Compound, Space group, System, observed, Theory, Result
ordered Zr₀.₅Ti₀.₅S₂, "P2/m, No. 10", -, -, HSE12s, theoretical smallest direct gap 1.256 eV
MgCd2Zn4O7, Cm, -0.5% biaxial strain in the (001) plane, -, PBE0, "theoretical smallest direct gap 3.151 eV; energy relative to the unstrained cell 0.417 meV/atom; mean in-plane stress, positive in tension -1.228 GPa"
ordered Rb₀.₅Na₀.₅LiTe, "P4mm, No. 99", -, -, AM05, theoretical smallest direct gap 1.951 eV
ordered Ga₀.₅Al₀.₅As₀.₇₅Sb₀.₂₅, "C2, No. 5", "-3% biaxial strain in the (001) plane, other dimensions held", -, HSE, "theoretical smallest direct gap 1.542 eV; energy relative to the unstrained cell 24.00 meV/atom; mean in-plane stress, positive in tension -5.589 GPa"
GaBa₂O₃Br, "P4/nmm, No. 129", -, -, GW (G₀W₀@PBE), theoretical smallest direct gap 3.503 eV
B₆NP₅, "P3m1, No. 156", -, -, sX-LDA, theoretical smallest direct gap 1.400 eV
AlAuHf, "F4̄3m, No. 216", -, -, HSEsol, theoretical smallest direct gap 1.117 eV
Tl₂PdF₆, "Fm3̄m, No. 225", -1.5% uniaxial strain along [110], -, HSE03, theoretical smallest direct gap 2.696 eV
LuLaO₃, "P6₃/mmc, No. 194", -, "LuLaO3 (perovskite, Pnma): optical gap 5.6 eV", HISS+SOC, theoretical smallest direct gap 5.553 eV
MgZrN2, I41/amd, "-3% biaxial strain in the (001) plane, other dimensions held", -, HSE, theoretical smallest direct gap 1.599 eV
ordered Cd₀.₂₅Mg₀.₇₅S₀.₅Te₀.₅, "Pm, No. 6", "+1.5% biaxial strain in the (001) plane, other dimensions held", -, HSE, theoretical smallest direct gap 1.854 eV
AlSi2HS, P3m1, on the lattice of GaSi2HS, -, HSE, theoretical smallest direct gap 2.226 eV
Na3Cd2Cl7, I4/mmm, -, -, LC-ωPBE, theoretical smallest direct gap 9.601 eV
TiSrO₃, "R3̄, No. 148", -, TiSrO3 (cubic perovskite): smallest direct gap 3.75 eV (Γ-Γ), HSE, theoretical smallest direct gap 5.415 eV
ordered Ga₀.₂In₀.₈P₀.₄As₀.₆, "Imm2, No. 44", -, -, HISS, theoretical smallest direct gap 1.274 eV
SrGeSSe, "P4/mmm, No. 123", -, -, TPSSh, theoretical smallest direct gap 1.151 eV
PI₃, "P1̄, No. 2", -, -, r²SCAN+D3(BJ), theoretical smallest direct gap 2.061 eV
AgAlO2, Pna21, -, -, SCAN0, theoretical smallest direct gap 3.605 eV
CsRbPb2STe2, Cm, +5.4% shear strain between [001] and [010], -, LAK, theoretical smallest direct gap 1.530 eV
AuAgY₂Ca₂Se₂Te₄, "Amm2, No. 38", on the lattice of Sr2Y2AgAuSe2Te4, -, DD-r²SCANH+SOC, theoretical smallest direct gap 1.701 eV
OF₂, "I4₁/amd, No. 141", -, -, HISS, theoretical smallest direct gap 7.330 eV
ZnBeSe₂, "P4̄m2, No. 115", -, -, r²SCAN50, theoretical smallest direct gap 6.069 eV
ordered Cu₂ZrSe₁.₅S₁.₅, "Cm, No. 8", "-4.5% biaxial strain in the (001) plane, other dimensions held", -, MN15, theoretical smallest direct gap 2.689 eV
Sc₂Se₃, "R3̄c, No. 167", -, Sc2Se3 (Fddd): band gap 2.13 eV, HSE, theoretical smallest direct gap 2.169 eV